Computed values

O at an interstitial site near the interface between (11-20)-oriented 4H-SiC and its SiO₂ overlayer, on the amorphous SiO₂ side of interface 1 at 3.5 Å, 1 O + 1 Si neighbours in the +1 state and 2 Si in the -2 state
functional: DFT (r2SCAN)
remark: one site in one model; not converged with the cell's size; its depth differs with its charge; the same calculation in HSE06 missed its lab check
ε(0/-2) − E_VBM, 4H-SiC: 0.53 eV